r²SCAN predicts that Sn at the Σ3 (111)[1-10] symmetric tilt grain boundary in bcc W (substituting for W, 1.44 solute atoms per nm²) has a nearest-neighbour Sn–W spacing (minimum) of 2.93 angstrom, a net Bader charge of the Sn solute atom of 0.01 e and an expansion normal to the boundary relative to the clean boundary of 0.05 angstrom.